* MgZnIn (No. 187): GGA-PBEsol θD from elastic constants 136.1 K
* ZrSi2O6 (No. 15): GGA-PBEsol θD from elastic constants 550.7 K
* NiRu2Cu2Al5 (Cm): PET-OMat-S (machine-learned potential) θD from elastic constants 421.5 K
* CaMgF4 (I41md): GAM θD from elastic constants 425.0 K
* Ba4PBiO (No. 107): GGA-PBEsol θD from elastic constants 180.8 K
* MgCu2SiS2Te2 (No. 42): GGA-PBEsol θD from elastic constants 267.0 K, hole effective mass mh* harmonically averaged over directions 0.433 m₀
* Nb3Ag2 (No. 69): GGA-PBEsol θD from elastic constants 334.1 K
* Cu2TeSe3 (No. 9): GGA-PBEsol θD from elastic constants 207.8 K